First-principles data

Crystal  System  Theory  Remark  Result
dissociation of [Ga(C<sub>3</sub>H<sub>4</sub>N<sub>2</sub>)(H<sub>2</sub>O)<sub>5</sub>]³⁺ into [Ga(C<sub>3</sub>H<sub>4</sub>N<sub>2</sub>)(OH)(H<sub>2</sub>O)<sub>4</sub>]²⁺ and H⁺ in water  ligand, in any protonation state: imidazole  ωB97M-V/SMD//B3LYP-D4 with 12 explicit outer waters  this method missed its lab check; the method's mean absolute error on like measurements is 1.6 log units  −log K<sub>a</sub> at 25 °C 2.1; standard reaction Gibbs energy at 25 °C 12.2 kJ mol⁻¹
initially clean Ru(0001) after adsorption of 15.9 F atoms per nm²  reaction 1/2 F2(g) → F(surface), 0.76 nm² slab cell  RPBE//r2SCAN+rVV10  r2SCAN+rVV10 missed its lab check  mean reaction energy between zero coverage and this coverage -2.21 eV; coverage-averaged reaction energy, 11.9 nm⁻² → this coverage -1.24 eV
a-InGaZnO<sub>4</sub> at a low density of 4.75 g/cm³  O atom (bonded to 3 In; 3.08 Å from the defect) at interstitial H (charge +1; as a hydroxyl; nearest metals Ga at 2.5 Å, In at 2.8 Å, In at 2.9 Å, In at 3.0 Å and In at 3.0 Å)  r²SCAN  such values missed their lab check; a learned potential made the glass; includes a lasting rearrangement of the glass; the sign means little, as η is near 1  C_Q(¹⁷O) 4.18 MHz; asymmetry parameter of the nuclear quadrupole interaction 0.92
Ti-doped Σ13 (320)[001] symmetric tilt GB in fcc Cu  1.45 at/nm² of solute  r²SCAN  this method missed its lab check  segregation energy at the most stable site, relative to the most stable site in bulk Cu (negative = bound) -0.57 eV
amorphous In-Ga-Zn oxide (In:Ga:Zn = 1:1:2)  O atom (bonded to 1 In, 1 Ga and 2 Zn; 3.18 Å from the defect) at an O vacancy holding one H (charge -1; as H on metal; the missing O was bonded to 1 Ga and 2 Zn; nearest metals Ga at 1.8 Å, Zn at 2.0 Å, Zn at 2.6 Å, Zn at 3.2 Å and Zn at 3.7 Å)  r²SCAN  such values missed their lab check; a learned potential made the glass; it may ionize in a larger cell; metals trap two of the electrons, and in HSE06 such forms are almost never as stable as charge +1; includes a lasting rearrangement of the glass  C_Q(¹⁷O) 3.61 MHz; asymmetry parameter of the nuclear quadrupole interaction 0.84
B-doped wurtzite GaN with B on 16.7% of cation sites  (0001) film, +2% biaxial strain, one Ga<sub>40</sub>B<sub>8</sub>N<sub>48</sub> SQS  r2SCAN+rVV10  not checked against measurements  lattice parameter a 3.132 Å; cell length c 4.972 Å
polar orthorhombic ZrO<sub>2</sub> (space group 29) with cation-site Sr at 3.12% and compensating O vacancies on 1.56% of the O sublattice  (111) layer strained biaxially by -2%, random alloy modelled by a single Zr<sub>31</sub>SrO<sub>63</sub> SQS, no domain walls, long axis as 1 and polarization direction as 3, fluorite taken as the nonpolar reference  r²SCAN  not checked against measurements  elastic tensor component C<sub>44</sub> 85 GPa; elastic tensor component C<sub>55</sub> 84 GPa; elastic tensor component C<sub>66</sub> 117 GPa
TiN(100) (clean surface)  reaction Hf(NO3)4 → HfN3O9* + NO3* (in which further bonds part too), cell footprint 1.16 nm², gas pressure set to 10 Pa  transition-state theory on r2SCAN+rVV10  this method missed its lab check on sticking probabilities; a lower, reacted state exists; an upper limit; no saddle was found; other bonds change too; the adsorbed molecule has a nearly broken bond  lg(r<sub>net</sub> / s⁻¹) per site, competing pathways excluded, T = 150 °C 4.1; lg(r<sub>net</sub> / s⁻¹) per site, competing pathways excluded, T = 250 °C 4.0; lg(r<sub>net</sub> / s⁻¹) per site, competing pathways excluded, T = 350 °C 4.0; lg(r<sub>net</sub> / s⁻¹) per site, competing pathways excluded, T = 450 °C 4.0
bare alpha-Al<sub>2</sub>O<sub>3</sub> (0001)  surface Al atom (bonded to 6 O; 0.7 Å below the adsorbate-free surface's top heavy atom) beside reacted Cl2 (split into Cl (on O) and Cl (on Al)), surface coverage 0.73 nm⁻²  HSE06 ΔSCF on r2SCAN+rVV10 geometries  its lab check passed, but had no case like this; its calibration, in a metal, may not carry over; other products may be lower  binding energy E<sub>b</sub> of the aluminum 2p3/2 level with respect to the vacuum level of the surface without adsorbates (calibrated to one measured line) 78.66 eV
substitutional defect (CN)_Te in an unsupported 2H-MoTe<sub>2</sub> monolayer  -  HSE  the spin is unsure; may be a broken-symmetry spin state; such sites, shapes and spins missed their lab check  spin magnetic moment per supercell, charge state -1 0.0 Bohr magnetons
O3≡Si• dangling bond near the SiO<sub>2</sub>/Si<sub>0.5</sub>Ge<sub>0.5</sub>(001) interface, with the Si<sub>0.5</sub>Ge<sub>0.5</sub> pseudomorphically strained to Si  3.6 Å into the amorphous SiO2 from interface 2, total charge +1, reaction: Si-H + H on an anion → bare Si + H2  r2SCAN + harmonic transition-state theory  one path at one site in one model; only H's modes are counted; no tunnelling; the same calculation in HSE06 missed its lab check  forward kinetic isotope effect, k<sub>H</sub>/k<sub>D</sub>, at 125 °C 4.2; forward kinetic isotope effect, k<sub>H</sub>/k<sub>D</sub>, at 400 °C 2.5; k<sub>H</sub>/k<sub>D</sub> for the reverse reaction at 125 °C 1.7; k<sub>H</sub>/k<sub>D</sub> for the reverse reaction at 400 °C 1.8
polar o-Hf<sub>0.5</sub>Zr<sub>0.5</sub>O<sub>2</sub> with 6.25% of the cations replaced by Ce  (111) epitaxial film, biaxial strain of -2%, alloy modelled by one Hf<sub>15</sub>Zr<sub>15</sub>Ce<sub>2</sub>O<sub>64</sub> SQS, spatially uniform switching via a tetragonal structure  DFT-LDA  not checked against measurements  polarization switching barrier 45.3 meV per formula unit; energy difference between the reversed and initial states at fixed dopant positions 9.2 meV per formula unit; ferroelectric polarization P<sub>s</sub> along c, half of the total reversal 2P_s 57.5 μC cm⁻²